Computed values

Compound, Symmetry, System, Theory, Remark, Formation energy E_f [eV]
Rh3Ir, Pmmm, "point defect V_{Ir}^{×}, 32-atom cell, Ir-rich", PET-MAD-S 1.6 (machine-learned potential), -, 1.89
Nb3SiN, Cmcm, "point defect V_{N}^{×}, 30-atom cell, from the pure elements", r²SCAN, -, 2.44
SnAg4Ba2Ge3, P-4m2, "point defect V_{Ag}^{×} (site 2 of 3), 40-atom cell, from the pure elements", rVV10, doubtful: it includes the strain energy of another functional's geometry, 0.90
Ca2YCu2, P4/mbm, "neutral Y vacancy, 30-atom cell, from the pure elements", r²SCAN+D3(BJ)-ATM, -, 1.14
NiBa2O4, I4/mmm, "point defect V_{O}^{×} (next to 1 Ni), 35-atom cell, from the pure elements", r²SCAN+rVV10, -, 0.67
SnCdKCs, Amm2, "point defect Cs_{i}^{×}, 32-atom cell, from the pure elements", optPBE-vdW, doubtful: it includes the strain energy of another functional's geometry, 0.73
Nb5B2As, Fmmm, "point defect N_{i}^{×}, 32-atom cell, from the pure elements", r²SCAN+SOC, -, -0.31
NbTiHf2Si8, Pm, "point defect V_{Si}^{×} (site 4 of 8), 24-atom cell, from the pure elements", r²SCAN+SOC, doubtful: it includes the strain energy of another functional's geometry, 1.06
Y6Si2SbTe3, P-1, "neutral Si vacancy, 36-atom cell, from the pure elements", PET-OMat-S (machine-learned potential), -, 2.32
NiSr2TeO6, I4/m, "point defect V_{Sr}^{×}, 30-atom cell, from the pure elements", PBEsol, not the ground state; doubtful: two programs disagree under PBEsol, 7.93
Al5In3P6Sb2, Cm, "point defect Sb_{In}^{×} (site 3 of 3), 48-atom cell, from the pure elements", r²SCAN+SOC, doubtful: it includes the strain energy of another functional's geometry, 2.52
Fe9Y2La, R-3m, "point defect Fe_{Y}^{×}, 36-atom cell, from the pure elements", WC, doubtful: it includes the strain energy of another functional's geometry, 0.91
RhCaAsF, P4/nmm, "point defect V_{Ca}^{×}, 32-atom cell, from the pure elements", SevenNet-l3i5 (machine-learned potential), -, 1.87
Ag2Te3Mo3O16, C2, "neutral Ag interstitial, 24-atom cell, from the pure elements", HSE06, doubtful: it includes the strain energy of another functional's geometry, 2.41
VMoWSe6, -, "point defect Vac_{Se}^{×} (next to 1 V and 2 W) in a sheet, 27-atom cell, from the pure elements", HSE06, -, 2.91
Zr3HfSeTe7, Pm, "point defect V_{Te}^{×} (site 4 of 7), 24-atom cell, from the pure elements", r²SCAN+D3(BJ), -, 3.33
Ti4HfS10, P-3m1, "point defect V_{S}^{×} (site 3 of 5), 45-atom cell, from the pure elements", SOGGA, doubtful: it includes the strain energy of another functional's geometry, 1.82
Nb3TaO10, P1, "point defect Ta_{Nb}^{×} (site 3 of 3), 28-atom cell, from the pure elements", r²SCAN, -, -0.64
AlRu6Zr5, Immm, "point defect Ru_{Zr}^{×} (site 3 of 3), 24-atom cell, from the pure elements", HSE06, doubtful: it includes the strain energy of another functional's geometry, 3.42
PdPt6Mg, Fm-3m, "point defect Pd_{Mg}^{×}, 32-atom cell, from the pure elements", r²SCAN, doubtful, 2.65
Rh7ScCa2P3, I-4m2, "point defect V_{Ca}^{×}, 26-atom cell, from the pure elements", PBEsol, -, 4.07
PtRu, P4/nmm, "point defect Ru_{Pt}^{×}, 36-atom cell, Ru-rich", PET-OMAD-S (machine-learned potential), -, 0.35
MoTi7CN3, Cm, "point defect Mo_{i}^{×}, 36-atom cell, from the pure elements", r²SCAN+SOC, doubtful: it includes the strain energy of another functional's geometry, 4.02
Mo3TiS6Se2, Pm, "point defect Ti_{Mo}^{×} (site 3 of 3), 24-atom cell, from the pure elements", TM, doubtful: it includes the strain energy of another functional's geometry, -0.31
Ga4ZnIr, I4/mcm, "point defect Ga_{Ir}^{×}, 24-atom cell, from the pure elements", r²SCAN+SOC, -, 1.75
CuNaClI, P3m1, "point defect Na_{i}^{×}, 36-atom cell, from the pure elements", HSE06, doubtful: it includes the strain energy of another functional's geometry, 1.13
CuAgAuY3Mg3, P3, "point defect Cu_{Mg}^{×}, 27-atom cell, from the pure elements", PBEsol, -, 0.40
Ga4CuPd3Y2, P-4m2, "point defect V_{Ga}^{×} (site 1 of 3), 30-atom cell, from the pure elements", r²SCAN, -, 1.41
Sc2S, P4/nmm, "point defect O_{i}^{×}, 24-atom cell, S-rich", PBEsol, -, -5.61
MgScAu4Zn2, R-3m, "neutral Au-on-Mg antisite, 32-atom cell, from the pure elements", PBEsol, -, 1.43
Mg2InN, R-3m, "neutral In vacancy, 28-atom cell, from the pure elements", optB88-vdW, doubtful: it includes the strain energy of another functional's geometry, 0.46
W5Ti3, C2/m, "point defect Ti_{W}^{×} (next to 2 Ti and 6 W), 24-atom cell, Ti-rich", SOGGA, doubtful: it includes the strain energy of another functional's geometry, 0.10